Computed values

wurtzite GaN with Y on 8.33% of the cation sites ((0001) film at -3% biaxial strain, one quasi-random Ga44Y4N48 cell, single domain) was studied in r2SCAN (remark: the same calculation in r2SCAN+rVV10 missed its lab check), where its piezoelectric constant d33,f of a clamped film (along its normal) equals 1.38 pm/V.
wurtzite AlN with Mg on 16.7% of the cation sites and Si on 16.7% of the cation sites ((0001) film at +3% biaxial strain, one quasi-random Al32Mg8Si8N48 cell, single domain) was studied in PBEsol (remark: the same calculation in r2SCAN+rVV10 missed its lab check), where its piezoelectric constant d33,f of a clamped film (along its normal) equals 9.24 pm/V.
Y-doped polar orthorhombic HfO$_{2}$ (Pca2₁) with Y on 6.25% of cation sites and charge-compensating vacancies on 1.56% of O sites ((111) film with ε$_{xx}$ = ε$_{yy}$ = 0% in the film plane, one quasirandom Hf$_{30}$Y$_{2}$O$_{63}$ supercell, monodomain, index 1 for the long axis, index 3 for the polarization direction relative to fluorite) was studied in r2SCAN+rVV10 (remark: not checked against measurements), where its piezoelectric constant d33,f of a clamped film (along its normal) equals -1.76 pm/V.
Within PBEsol, La/Ta co-substituted Pca2₁ HfO$_{2}$ (La on 6.25% of cation sites, Ta on 6.25% of cation sites) ((001) film with ε$_{xx}$ = ε$_{yy}$ = +2% in the film plane, one quasirandom Hf$_{28}$La$_{2}$Ta$_{2}$O$_{64}$ supercell, monodomain, index 1 for the long axis, index 3 for the polarization direction relative to fluorite) (remark: not checked against measurements) is found to have a piezoelectric constant d33,f of a clamped film (along its normal) of -6.92 pm/V.
polar orthorhombic Hf$_{0.5}$Zr$_{0.5}$O$_{2}$ with Ti substituting for 6.25% of the cations ((111) film with ε$_{xx}$ = ε$_{yy}$ = -2% in the film plane, one quasirandom Hf$_{15}$Zr$_{15}$Ti$_{2}$O$_{64}$ supercell, monodomain, index 1 for the long axis, index 3 for the polarization direction relative to fluorite) was studied in PBEsol (remark: not checked against measurements), where its piezoelectric constant d33,f of a clamped film (along its normal) equals -2.54 pm/V.
Sr-doped polar orthorhombic Hf$_{0.5}$Zr$_{0.5}$O$_{2}$ (Pca2₁) with Sr on 3.12% of cation sites and charge-compensating vacancies on 1.56% of O sites ((001) film with ε$_{xx}$ = ε$_{yy}$ = +2% in the film plane, one quasirandom Zr$_{16}$Hf$_{15}$SrO$_{63}$ supercell, monodomain, index 1 for the long axis, index 3 for the polarization direction relative to fluorite) was studied in LDA (remark: not checked against measurements), where its piezoelectric constant d33,f of a clamped film (along its normal) equals -6.23 pm/V.
Within r2SCAN+rVV10, B-substituted wurtzite Al$_{0.67}$Sc$_{0.33}$N (16.7% cation-site substitution) ((0001) film, ε$_{xx}$ = ε$_{yy}$ = 0%, single SQS cell (Al$_{24}$Sc$_{16}$B$_{8}$N$_{48}$), single ferroelectric domain) (remark: this method missed its lab check) is found to have a piezoelectric constant d33,f of a clamped film (along its normal) of 12.18 pm/V.
Ga-substituted wurtzite Al$_{0.75}$Sc$_{0.25}$N (8.33% cation-site substitution) ((0001) film, ε$_{xx}$ = ε$_{yy}$ = +2%, single SQS cell (Al$_{32}$Sc$_{12}$Ga$_{4}$N$_{48}$), single ferroelectric domain) was studied in LDA (remark: the same calculation in r2SCAN+rVV10 missed its lab check), where its piezoelectric constant d33,f of a clamped film (along its normal) equals 16.22 pm/V.
wurtzite GaN with Mg on 16.7% of the cation sites and Si on 16.7% of the cation sites ((0001) film at -2% biaxial strain, one quasi-random Ga32Mg8Si8N48 cell, single domain) was studied in r2SCAN (remark: the same calculation in r2SCAN+rVV10 missed its lab check), where its piezoelectric constant d33,f of a clamped film (along its normal) equals 1.43 pm/V.
Ba-doped polar orthorhombic ZrO$_{2}$ (Pca2₁) with Ba on 6.25% of cation sites and charge-compensating vacancies on 3.12% of O sites ((111) film with ε$_{xx}$ = ε$_{yy}$ = -2% in the film plane, one quasirandom Zr$_{30}$Ba$_{2}$O$_{62}$ supercell, monodomain, index 1 for the long axis, index 3 for the polarization direction relative to fluorite) was studied in r2SCAN+rVV10 (remark: not checked against measurements), where its piezoelectric constant d33,f of a clamped film (along its normal) equals -13.08 pm/V.
Within PBEsol, In-substituted wurtzite AlN (8.33% cation-site substitution) ((0001) film, ε$_{xx}$ = ε$_{yy}$ = -3%, single SQS cell (Al$_{44}$In$_{4}$N$_{48}$), single ferroelectric domain) (remark: the same calculation in r2SCAN+rVV10 missed its lab check) is found to have a piezoelectric constant d33,f of a clamped film (along its normal) of 2.36 pm/V.
Within r2SCAN+rVV10, Ca-doped polar orthorhombic Hf$_{0.5}$Zr$_{0.5}$O$_{2}$ (Pca2₁) with Ca on 6.25% of cation sites and charge-compensating vacancies on 3.12% of O sites ((111) film with ε$_{xx}$ = ε$_{yy}$ = -2% in the film plane, one quasirandom Hf$_{15}$Zr$_{15}$Ca$_{2}$O$_{62}$ supercell, monodomain, index 1 for the long axis, index 3 for the polarization direction relative to fluorite) (remark: not checked against measurements) is found to have a piezoelectric constant d33,f of a clamped film (along its normal) of -4.79 pm/V.
(Ca, Ti)-codoped w-AlN with Ca on 16.7% and Ti on 16.7% of cation sites ((0001) film, ε$_{xx}$ = ε$_{yy}$ = -3%, single SQS cell (Al$_{32}$Ca$_{8}$Ti$_{8}$N$_{48}$), single ferroelectric domain) was studied in PBEsol (remark: the same calculation in r2SCAN+rVV10 missed its lab check), where its piezoelectric constant d33,f of a clamped film (along its normal) equals 3.57 pm/V.
polar orthorhombic HfO$_{2}$ with Ti substituting for 6.25% of the cations ((001) film with ε$_{xx}$ = ε$_{yy}$ = +2% in the film plane, one quasirandom Hf$_{30}$Ti$_{2}$O$_{64}$ supercell, monodomain, index 1 for the long axis, index 3 for the polarization direction relative to fluorite) was studied in PBEsol (remark: not checked against measurements), where its piezoelectric constant d33,f of a clamped film (along its normal) equals -6.21 pm/V.
Within r2SCAN+rVV10, polar orthorhombic (Pca21) ZrO2 ((101) film at +3% biaxial strain, single domain, axis 1 the long one and 3 along the polarization as counted from fluorite) (remark: not checked against measurements; functionals disagree widely) is found to have a piezoelectric constant d33,f of a clamped film (along its normal) of -2.03 pm/V.
Within PBEsol, wurtzite ZnO with Mg on 33.3% of the cation sites ((0001) film at +1% biaxial strain, one quasi-random Zn32Mg16O48 cell, single domain) (remark: the same calculation in r2SCAN+rVV10 missed its lab check) is found to have a piezoelectric constant d33,f of a clamped film (along its normal) of 9.30 pm/V.
B-substituted wurtzite GaN (8.33% cation-site substitution) ((0001) film, ε$_{xx}$ = ε$_{yy}$ = -3%, single SQS cell (Ga$_{44}$B$_{4}$N$_{48}$), single ferroelectric domain) was studied in PBEsol (remark: the same calculation in r2SCAN+rVV10 missed its lab check; functionals disagree widely), where its piezoelectric constant d33,f of a clamped film (along its normal) equals 0.40 pm/V.
(Ca, Hf)-codoped w-AlN with Ca on 16.7% and Hf on 16.7% of cation sites ((0001) film, ε$_{xx}$ = ε$_{yy}$ = +2%, single SQS cell (Al$_{32}$Ca$_{8}$Hf$_{8}$N$_{48}$), single ferroelectric domain) was studied in r2SCAN+rVV10 (remark: this method missed its lab check), where its piezoelectric constant d33,f of a clamped film (along its normal) equals 11.85 pm/V.
Ga-doped polar orthorhombic ZrO$_{2}$ (Pca2₁) with Ga on 12.5% of cation sites and charge-compensating vacancies on 3.12% of O sites ((001) film with ε$_{xx}$ = ε$_{yy}$ = 0% in the film plane, one quasirandom Zr$_{28}$Ga$_{4}$O$_{62}$ supercell, monodomain, index 1 for the long axis, index 3 for the polarization direction relative to fluorite) was studied in r2SCAN+rVV10 (remark: not checked against measurements; the polar phase is strongly distorted), where its piezoelectric constant d33,f of a clamped film (along its normal) equals -3.22 pm/V.
Within PBEsol, (Mg, Ta)-codoped w-AlN with Mg on 16.7% and Ta on 8.33% of cation sites ((0001) film, ε$_{xx}$ = ε$_{yy}$ = 0%, single SQS cell (Al$_{36}$Mg$_{8}$Ta$_{4}$N$_{48}$), single ferroelectric domain) (remark: the same calculation in r2SCAN+rVV10 missed its lab check) is found to have a piezoelectric constant d33,f of a clamped film (along its normal) of 7.31 pm/V.
Within r2SCAN+rVV10, (Zn, Zr)-codoped w-GaN with Zn on 8.33% and Zr on 8.33% of cation sites ((0001) film, ε$_{xx}$ = ε$_{yy}$ = -2%, single SQS cell (Ga$_{40}$Zn$_{4}$Zr$_{4}$N$_{48}$), single ferroelectric domain) (remark: this method missed its lab check) is found to have a piezoelectric constant d33,f of a clamped film (along its normal) of 2.28 pm/V.
polar orthorhombic (Pca21) Hf0.5Zr0.5O2 with Ce on 12.5% of the cation sites ((001) film at 0% biaxial strain, one quasi-random Hf14Zr14Ce4O64 cell, single domain, axis 1 the long one and 3 along the polarization as counted from fluorite) was studied in LDA (remark: not checked against measurements), where its piezoelectric constant d33,f of a clamped film (along its normal) equals -4.43 pm/V.
Within r2SCAN, wurtzite ZnO with Mg on 66.7% of the cation sites ((0001) film at 0% biaxial strain, one quasi-random Mg32Zn16O48 cell, single domain) (remark: the same calculation in r2SCAN+rVV10 missed its lab check) is found to have a piezoelectric constant d33,f of a clamped film (along its normal) of 9.56 pm/V.
polar orthorhombic (Pca21) ZrO2 with Gd on 12.5% of the cation sites and Ta on 12.5% of the cation sites (stress-free, one quasi-random Zr24Gd4Ta4O64 cell, single domain, axis 1 the long one and 3 along the polarization as counted from fluorite) was studied in r2SCAN (remark: not checked against measurements), where its piezoelectric constant d33,f of a clamped film (along c) equals -6.63 pm/V.